Simulation summary

We ran r2SCAN on Zn7PdLa2 (P-4m2) and found that its L* is 83, its a* (CIELAB colour) is 0.00, its CIE b* is 4 and its chroma (C*ab) is 4.
When WMoSe4 (Cmm2) is calculated with r²SCAN + spin-orbit coupling, the valence-band spin splitting is 0.00 meV and the spin splitting of the conduction band is 20 meV.
We ran r2SCAN on LaUO2CN2 (Cm) and found that its density of states effective mass for electrons is 5.4 m₀, its CB effective density of states at 300 K is 3.1e+20 per cm³, its separation between the lowest conduction band and the next one of the same spin is 0.10 eV, its hole effective mass mp* is 19 m₀, its density of states effective mass of holes is 16 m₀ and its hole effective density of states (Nv) at 300 K is 1.6e+21 per cm³.
When Sn2GaMg (P4/mmm) is calculated with r2SCAN, the unscreened Drude plasma frequency ħω_p is 9.12 eV, the minimum unscreened plasma energy over polarizations is 7.70 eV, the lowest plasmon excitation energy is 13.11 eV, the plasmonic FOM (−Re ε/Im ε) at 633 nm is 1.3, the solar-weighted absorptance of an optically thick sample is 16 % and the luminous transmittance T_lum for a 10 nm thin film is 11 %.